{"compound": "the reaction CH2NH2* → CH2* + NH2* on Co(0001)", "method": "r²SCAN+rVV10//rev-vdW-DF2", "remark": "not checked against measurements", "ΔE_rxn (species adsorbed separately) [eV]": -0.14}
{"compound": "gas-phase dissociative electron attachment e⁻ + Rh(acac)(C2H4)2 → Rh(acac)(C2H4)⁻ + C2H4", "system": "acac: acetylacetonato", "method": "B2GP-PLYP-D3(BJ)//ωB97X-D3(BJ)", "remark": "not checked against measurements", "0 K thermochemical limit for the reaction [eV]": 1.01}
{"compound": "D022 niobium trialuminide", "space_group": "I4/mmm", "system": "r2SCAN-relaxed structure", "method": "r²SCAN + Boltzmann transport with a constant mean free path", "remark": "this method missed its lab check; the mean Hall coefficient's sign depends on the scattering that is assumed", "weak-field ordinary Hall coefficient at 295 K with the magnetic field along the a axis [×10⁻¹⁰ m³/C]": -4.44, "normal Hall coefficient at 295 K in a weak magnetic field parallel to c (negative for n-type conduction) [×10⁻¹⁰ m³/C]": 82.8, "orientationally averaged weak-field ordinary Hall coefficient at 295 K [×10⁻¹⁰ m³/C]": 24.6}
{"compound": "EtSH adsorbed on hydroxylated hexagonal La2O3(0001), with 10.0 OH per nm²", "system": "molecular adsorbate, areal density 0.83 nm⁻²", "method": "rev-vdW-DF2//r²SCAN+rVV10", "remark": "not checked against measurements; one of several forms of this termination; the surface is metastable, as it has a lower form; at best metastable, as a reacted form is lower in r2SCAN+rVV10", "E_ads (negative for stable adsorption) [eV]": -0.52}
{"compound": "La+Ta co-substituted HfO2 with the tetragonal P42/nmc structure (cation-site fractions: 6.25% La, 6.25% Ta)", "system": "zero stress, one Hf28La2Ta2O64 special quasirandom structure (SQS)", "method": "HSE06", "remark": "the same calculation in r2SCAN+rVV10 missed its lab check; the tetragonal cell is distorted, and is tetragonal only on average", "average clamped static dielectric constant": 32.4, "ε_min^S (static, smallest principal value)": 20.6, "second-largest principal static permittivity at constant strain": 36.5, "largest principal low-frequency dielectric constant, clamped (fixed strain)": 40.2}
{"compound": "bare amorphous InGaZnO4", "system": "surface Ga atom (bonded to 3 O, and to O of the adsorbate; 2.0 Å below the adsorbate-free surface's top heavy atom) beside intact adsorbed CO2, coverage 0.86 per nm²", "method": "PBEsol ΔSCF on r²SCAN+rVV10 geometries", "remark": "its lab check passed, but had no case like this; one small patch, and a learned potential made the glass; a bond of the surface opens", "Ga 2p3/2 BE shift from the substrate signal [eV]": 0.52}
{"compound": "symmetric tilt boundary on the (10-12) plane of hcp rhenium, rotation axis [1-210]", "method": "r2SCAN", "remark": "this method missed its lab check", "EGB [J m-2]": 0.667, "areal excess volume [Å]": -0.01}
{"compound": "CoSi2(111) without adsorbates, its outer trilayer consisting of one Co plane between two Si planes", "system": "F atom (bonded to Si of the surface; one of 3 alike) of reacted SF6 (split into F3S (on Co) and 3 × F (on Si)), surface coverage 0.91 nm⁻²", "method": "PBEsol ΔSCF on r²SCAN+rVV10 geometries", "remark": "its lab check passed, but had no case like this; other products may be lower", "BE(F 1s) relative to the Fermi edge with single-line experimental calibration [eV]": 684.79}
{"compound": "the reaction SiHN(C(CH3)(NCH3))(CH3)* → Me-amd* + SiH* on Ni(111)", "system": "Me-amd: N,N'-dimethylacetamidinate", "method": "RPBE//rev-vdW-DF2", "remark": "not checked against measurements", "ΔE_rxn (species adsorbed separately) [eV]": -0.02}
{"compound": "gallium(III) nitride", "system": "Y substituting for Ga (YGa), neutral defects, 1 × 10²⁰ cm⁻³, directionally averaged", "method": "r²SCAN + T-matrix and Boltzmann transport", "remark": "this method missed its lab check", "lattice thermal conductivity at 300 K with defect scattering from the mass difference only [W m⁻¹ K⁻¹]": 215, "phonon thermal conductivity at 300 K with defect-induced force-constant changes but no mass difference [W m⁻¹ K⁻¹]": 133}
{"compound": "Ti-substituted InGaZnO4 (R3m, 11.1% of the Zn sublattice, 1.4×10²¹ cm⁻³)", "system": "ordered uncharged dopants in a crystal with separate gallium and zinc layers, r2SCAN-optimized lattice of the undoped material, spin-orbit effects ignored", "method": "TASK on r²SCAN geometries", "remark": "the same calculation in HSE06 missed its lab check", "optical effective mass of electrons m*_opt [m_e]": 0.498, "unscreened free-carrier plasma energy [eV]": 1.94}
{"compound": "Hf0.5Zr0.5O2 (orthorhombic) between two W(001) contacts", "system": "W atom (bonded to 1 O at 2.04 Å and 8 W at 2.60 to 3.27 Å; in the electrode's outer plane that the polarization points towards) in a stack", "method": "LAK ΔSCF on r²SCAN geometries", "remark": "atoms' shifts narrowly missed their lab check; one small model of the interface", "W 4f7/2 XPS peak position in binding energy (EF = 0, calibrated to one measured peak) [eV]": 31.33, "W 4f binding energy shift relative to the average peak position in the electrode interior [eV]": 0.32}
{"compound": "one Cs atom on free-standing graphene with a divacancy whose 4 rim atoms are replaced by N", "method": "RPBE on r²SCAN+rVV10 geometries", "remark": "the same calculation in r2SCAN+rVV10 missed its lab check", "binding energy at the most stable site, relative to the free atom (positive = bound) [eV]": 2.52, "saddle-point energy for passing through, measured from the free-atom limit [eV]": 5.20, "most favorable site energy, adatom on the perfect sheet as reference [eV]": -1.43, "energy difference between the penetration transition state and an adatom on the pristine sheet, positive if the transition state is higher [eV]": 6.29}
{"compound": "bixbyite indium sesquioxide", "space_group": "Ia-3", "system": "vacancy–C defect pair (VO–CO), charge 0, atom: O with 4 In at 2.14 to 2.28 Å, 2.6 Å from the defect", "method": "PBEsol ΔSCF on r²SCAN geometries", "remark": "such values missed their lab check", "EB(O 1s) − EB(O 1s, perfect crystal) [eV]": 0.48}
{"compound": "*MoOF2 → *MoF2 + *O over Mo(111)", "method": "RPBE//rev-vdW-DF2", "remark": "this method puts whole depositions too far uphill", "ΔE_rxn (species adsorbed separately) [eV]": 0.20}
{"compound": "non-crystalline In–Ga–Zn oxide with [In]:[Ga]:[Zn] = 1:3:2", "system": "O atom (bonded to 3 Ga at 1.88 to 1.96 Å), defect-free quenched configuration #4", "method": "r²SCAN with semicore states", "remark": "such values missed their lab check; a learned potential made the glass", "¹⁷O quadrupolar coupling constant C_Q [MHz]": 4.59}